Calculated properties

1. VS2Cl2(01-1) surface (P-1): r²SCAN+D4 surface energy 0.21 J/m2
2. Co9Ge4B2 (I-42m), Ne interstitial defect: r²SCAN (remark: with the framework broken) binding energy of one added Ne atom -5.20 eV